| Compound | System | Theory | Remark | E_vac − E_CBM [eV] |
|---|---|---|---|---|
| SnCdSSe | isolated sheet | SCAN | doubtful | 3.51 |
| WMoTe4 | isolated sheet, in-plane εxx = εyy = +2.4% | PBE+rVV10L | - | 3.94 |
| PbSn3O4 | sheet | HSE06@PBE | doubtful | 1.95 |
| ScSbSeTe2 | sheet | rSCAN | doubtful | 3.49 |
| WMoSe4 | sheet | r2SCAN | - | 3.89 |
| Mo4Se7S | sheet, +2% biaxial strain in its plane | HSE06@PBE | doubtful | 3.61 |
| Ge2SiP3 | sheet, +1.5% biaxial strain in its plane | HSE06@PBE | - | 3.81 |
| BiSbSeTe2 | isolated sheet, +3% uniaxial strain along the shortest lattice vector | HSE06@PBE | - | 4.41 |